In experiments on GaN (hexagonal, P63mc), the bulk modulus is 188 GPa. LDA gives zinc-blende GaN (space group F-43m) a K0 of 202 GPa.
LDA gives NbTiN2 (space group No. 123) (on the lattice of HfTiN2) a mean density of states in a window of roughly ±0.2 eV centred on EF of 0.467 states/eV per atom and an average Fermi velocity of 7.875 10⁵ m/s.
RPBE predicts that Mn2CuAl (space group Pmmm) (remark: doubtful: it includes the strain energy of another functional's geometry) has a ΔHf of -0.03 eV per atom.
GFN1-xTB (tight binding) gives ordered Ge0.625Si0.375 (space group No. 8) (+3% biaxial strain in the (001) plane) a V/N of 24.2 A^3/atom.
LAK gives HfNiGe (space group No. 216) (on the lattice of HfNiSn) a total magnetic moment per atom of 0.00 μ_B/atom.
r²SCAN+rVV10 predicts that Hf2TaTiO8 (space group No. 25) has a total magnetic moment per atom of 0.08 μ_B/atom.
PBE predicts that Co2Ag3Al (space group No. 10) (on the lattice of Co2Ag3Cu) has a mean density of states in a window of roughly ±0.2 eV centred on EF of 0.875 states/eV per atom, a spin polarisation near the Fermi level of -64.11 % and a largest local magnetic moment (spin contribution) of 1.506 μB.
LDA gives Cu2InGaO4 (space group No. 12) a min. optical phonon freq. at Γ (imag. as negative) of 96.04 1/cm.
LAK predicts that AlSbP2Cl2 (space group P2/m) has a V/N of 23.2 A^3/atom.
PBEsol predicts that BeFeCo2 (space group P4/mmm) has a ΔHf of -0.13 eV per atom.
WC predicts that AgCuS (space group Pnma) (+1% uniaxial strain along [010]) has a hole eff. mass (directional harmonic avg.) of 0.696 m0.
PBEsol gives Ti2TaVO8 (space group No. 25) (+3% shear strain between [100] and [001]) a theoretical VBM–CBM gap of 0.00 eV.